Computed values

Q: What does r2SCAN give for an O atom (bonded to 2 In and 1 Ga; 3.38 Å from the defect) at an O vacancy (charge 0; the missing O was bonded to 1 In, 1 Ga and 1 Zn; nearest metals In at 1.6 Å, Ga at 1.7 Å, Zn at 2.2 Å, Zn at 3.0 Å and Ga at 3.6 Å) in amorphous-phase InGaZnO4 (remark: such values missed their lab check; a learned potential made the glass)?
A: The quadrupole coupling C_Q of ¹⁷O is 5.97 MHz and the field-gradient asymmetry η is 0.53.

Task: estimate the HSE06 on r2SCAN geometries result for an O atom (bonded to 1 Ga and 2 Zn at 1.81 to 1.99 Å) in amorphous GaZnO_x (Ga/Zn = 1/5) (defect-free, quenched sample 2) (remark: such values missed their lab check; a learned potential made the glass).
Answer: quadrupole coupling C_Q of ¹⁷O 3.60 MHz

Task: estimate the HSE06 on r2SCAN geometries result for an O atom (bonded to 2 In and 1 Zn; 3.03 Å from the defect) at interstitial H (charge -1; as H on metal; nearest metals In at 1.8 Å, Zn at 2.3 Å, Zn at 2.6 Å, Zn at 2.7 Å and In at 3.2 Å) in amorphous In-Zn oxide (In:Zn = 1:1) (remark: such values missed their lab check; a learned potential made the glass; usually not the lowest form at this charge).
Answer: quadrupole coupling C_Q of ¹⁷O 4.82 MHz

Q: What does HSE06 on r2SCAN geometries give for an O atom (bonded to 1 In and 2 Ga; 2.35 Å from the defect) at an O vacancy (charge +2; the missing O was bonded to 3 Ga; nearest metals Ga at 1.7 Å, Ga at 2.1 Å, Ga at 2.2 Å, Ga at 2.4 Å and Ga at 3.2 Å) in amorphous InGaO_x (In/Ga = 1/5) (remark: such values missed their lab check; a learned potential made the glass)?
A: The quadrupole coupling C_Q of ¹⁷O is 4.14 MHz.

Task: estimate the r2SCAN with semicore states result for an O atom (bonded to 2 Ga and 1 Zn at 1.83 to 2.03 Å) (the lower in coupling of 2 such) in amorphous In-Ga-Zn oxide (In:Ga:Zn = 1:3:2) (defect-free, quenched sample 1) (remark: such values missed their lab check; a learned potential made the glass).
Answer: quadrupole coupling C_Q of ¹⁷O 5.09 MHz

Q: What does r2SCAN give for an O atom (bonded to 2 In and 1 Zn; 2.77 Å from the defect) at an O vacancy holding one H (charge -1; as H on metal; the missing O was bonded to 2 In and 2 Zn; nearest metals Zn at 1.8 Å, Zn at 1.9 Å, In at 2.1 Å, In at 2.5 Å and Zn at 3.6 Å) in amorphous In-Ga-Zn oxide (In:Ga:Zn = 4:2:3) (remark: such values missed their lab check; a learned potential made the glass; it may ionize in a larger cell; metals trap two of the electrons, and in HSE06 such forms are almost never as stable as charge +1; the sign means little, as η is near 1)?
A: The quadrupole coupling C_Q of ¹⁷O is -5.66 MHz and the field-gradient asymmetry η is 0.98.

Q: What does r2SCAN give for an O atom (bonded to 3 In and 1 Ga; 2.67 Å from the defect) at an O vacancy holding one H (charge +1; as H on metal; the missing O was bonded to 3 In and 1 Ga; nearest metals Ga at 1.9 Å, In at 2.2 Å, In at 2.5 Å, In at 2.8 Å and In at 3.2 Å) in amorphous InGaO_x (In/Ga = 1/1) (remark: such values missed their lab check; a learned potential made the glass)?
A: The quadrupole coupling C_Q of ¹⁷O is -1.40 MHz and the field-gradient asymmetry η is 0.79.

Task: estimate the HSE06 on r2SCAN geometries result for an O atom (bonded to 4 Zn; 2.97 Å from the defect) at an O vacancy holding one H (charge +1; as H on metal; the missing O was bonded to 1 Ga and 3 Zn; nearest metals Zn at 1.7 Å, Zn at 1.9 Å, Zn at 2.2 Å, Ga at 2.9 Å and Zn at 2.9 Å) in In-Ga-Zn oxide (amorphous, 1:3:6 metal atomic ratio) (remark: such values missed their lab check; a learned potential made the glass).
Answer: quadrupole coupling C_Q of ¹⁷O 1.81 MHz

Q: What does HSE06 on r2SCAN geometries give for an O atom (bonded to 1 In, 1 Ga and 1 Zn; to 1 In, 2 Ga and 1 Zn without the defect; 2.56 Å from the defect) at an O vacancy (charge 0; the missing O was bonded to 1 In, 1 Ga and 1 Zn; nearest metals Zn at 1.5 Å, Ga at 1.7 Å, In at 2.1 Å, Ga at 2.9 Å and Zn at 3.5 Å) in In-Ga-Zn oxide (amorphous, 2:1:1 metal atomic ratio) (remark: such values missed their lab check; a learned potential made the glass)?
A: The quadrupole coupling C_Q of ¹⁷O is -3.93 MHz.

Task: estimate the r2SCAN with semicore states result for an O atom (bonded to 2 Ga and 1 Zn at 1.84 to 2.01 Å) in In-Ga-Zn oxide (amorphous, 1:4:1 metal atomic ratio) (defect-free, quenched sample 2) (remark: such values missed their lab check; a learned potential made the glass).
Answer: quadrupole coupling C_Q of ¹⁷O 5.34 MHz

Q: What does r2SCAN with semicore states give for an O atom (bonded to 4 Zn at 1.87 to 2.14 Å) in amorphous In-Ga-Zn oxide (In:Ga:Zn = 1:1:4) (defect-free, quenched sample 1) (remark: such values missed their lab check; a learned potential made the glass; the sign means little, as η is near 1)?
A: The quadrupole coupling C_Q of ¹⁷O is -3.25 MHz.

Q: What does LAK on r2SCAN geometries give for an O atom (bonded to 1 In and 2 Zn; 3.73 Å from the defect) at an O vacancy holding one H (charge -1; as H on metal; the missing O was bonded to 1 In, 1 Ga and 1 Zn; nearest metals Ga at 1.8 Å, Zn at 2.0 Å, In at 2.5 Å, Zn at 3.0 Å and Zn at 3.3 Å) in In-Ga-Zn oxide (amorphous, 2:1:2 metal atomic ratio) (remark: such values missed their lab check; a learned potential made the glass; it may ionize in a larger cell; metals trap two of the electrons, and in HSE06 such forms are almost never as stable as charge +1; includes a lasting rearrangement of the glass)?
A: The quadrupole coupling C_Q of ¹⁷O is 3.96 MHz.